PrGaSe₂ (space group Pm) by PBEsol → maximum local spin moment 2.016 Bohr magnetons
silver zinc phosphate (space group I-4), ε_biax = +1.6% in the (001) plane by r2SCAN+D3(BJ) (remark: without LO-TO splitting) → highest Γ-point phonon frequency 1025 cm^-1